Compound & Case & measured & Theory & Theoretical VBM–CBM gap [eV] \\
\hline
high quartz (silica) & +2% biaxial strain in the (10-10) plane & unstrained SiO2 (phase not stated): band gap = 8.8 eV (approximate value) & SCAN & 6.04 \\